Compound  Symmetry  Functional  Result
Sr3CaCl4F4  P4mm  hybrid DFT (HSE06)  calculated bandgap 7.15 eV
orthorhombic ScAsTe  Pnma  vdW-DF-cx  net magnetic moment μ 0.00 μB/atom